DFT results

Sn2Cd3Se4Te (No. 44) was studied in mBEEF, where its theoretical band gap equals 0.6 eV.

ScAl3B2N6 (No. 156) (pressure: 10 GPa) was studied in PBE0, where its theoretical smallest direct gap equals 4.070 eV.

Ge3S2Te4 (No. 156) was studied in DFT-LDA, where its density of states within about 0.2 eV of the Fermi level equals 0.697 states/eV per atom.

Within r2SCAN meta-GGA, Nb3B2 (No. 127) (+1.2% equibiaxial strain in (001)) is found to have a lattice constant a of 6.280 Å, a lattice constant c of 3.269 Å, a density of 7.735 g/cm³, a mean distance to the nearest neighbour of 2.246 Å, a shortest distance from Nb to its first shell of neighbours of 2.462 Å and a longest distance from Nb to its first shell of neighbours of 2.829 Å. When unstrained Nb3B2 (P4/mbm) is measured, the density is 7.906 g/cm³ (X-ray density). When unstrained Nb3B2 (tetragonal, P4/mbm) is measured, a = 6.185, c = 3.28 Å.

MgGe3S2Se2 (No. 166) was studied in DFT (PBEsol), where its hole mass (harmonic mean over directions) equals 0.222 m_e.

Within HSE06 hybrid DFT, La4Ag2InGa (R-3m) is found to have a density of states within about 0.2 eV of the Fermi level of 0.632 states/eV per atom.

Ga2TeSe (No. 164) (P-3m1-type order, 0% pairs of dissimilar atoms) was studied in HSE06+D3, where its energy relative to the P63mc order equals 0.173 meV/atom.

In4Ta2O11 (No. 2) was studied in HSE06 hybrid DFT, where its theoretical smallest direct gap equals 3.310 eV.